Calculated properties

According to r2SCAN+rVV10, GaN with dual cation substitution by Ca (16.7%) and Ti (16.7%) in the layered-hexagonal (h-BN-type) phase, layers held planar (clamped to the wurtzite phase's (0001) plane at 0% biaxial strain, one quasi-random Ga32Ca8Ti8N48 cell) has an effective coordination number of Ga of 3.2, a mean bond length of Ga of 1.877 Å, an effective coordination number of Ca of 4.3, a mean bond length of Ca of 2.220 Å, an effective coordination number of Ti of 3.7 and a mean bond length of Ti of 1.909 Å.
According to r2SCAN+rVV10, Be/Ge co-doped rocksalt GaN with 4.17% Be and 4.17% Ge on the cation sites (stress-free, one quasi-random Ga44Be2Ge2N48 cell) has an effective coordination number of Ga of 5.9, a mean bond length of Ga of 2.100 Å, an effective coordination number of Ge of 5.9, a mean bond length of Ge of 2.031 Å, an effective coordination number of Be of 3.0 and a mean bond length of Be of 1.716 Å.